Within DFT-r2SCAN, orthorhombic ordered BaZn2Si1.5Ge0.5 in Amm2, No. 38 is found to have a V/N of 20.7 Å³/atom. Within r2SCAN+SOC, TaFe2Pt in P4/mmm is found to have a density of states within about 0.4 eV of the Fermi energy of 0.532 states/eV per atom, a max. atomic spin moment m_s of 1.993 μ_B and a maximum absolute m_orb over all atomic sites of 0.045 μ_B. Within DFT-HSE06, orthorhombic ordered Ga0.5Al0.5P0.25As0.75 in Pmm2, No. 25 is found to have a lattice constant a of 3.967 angstrom, a cell parameter along the b axis of 7.936 angstrom, a lattice constant c of 5.605 angstrom, a theoretical density of 4.226 g/cm3, a mean nearest-neighbor separation of 2.409 angstrom and a mean bond length at the Al site for 4-fold coordination of 2.426 angstrom. tetragonal Pd3Sc2Y in P4/mmm, No. 123 was studied in rMS-RPBEl, where its heat of formation equals -0.91 eV/atom.